Computed values

According to r²SCAN, Zn5Se2Te3 [#44] has a calculated bandgap energy of 1.42 eV.
According to HSE06, In3Ga3As2Sb4 [#21] has a calculated bandgap energy of 0.00 eV.
According to HSE06, Ti8Nb [#139] has a calculated bandgap energy of 0.00 eV.
According to TASK, the (10-10) facet of hexagonal YH3O3 (thickness t = 10.8 Å) (remark: doubtful: the result may have an error that comes from the set-up or the analysis) has a calculated bandgap energy of 5.79 eV.
At the HSE06 level, the (100) surface of KInTe2 [I4/mcm] (8.6 Å film) shows a calculated bandgap energy of 2.41 eV.
According to r²SCAN, the (11-20) facet of LiSnBr3 [#161] (thickness t = 3.6 Å) has a calculated bandgap energy of 3.88 eV.
According to HSEsol, a sheet of WReS4 [Pmmn] (3 layers) has a calculated bandgap energy of 0.00 eV.
At the HISS level, AlGeTe3 [#162] shows a calculated bandgap energy of 1.93 eV.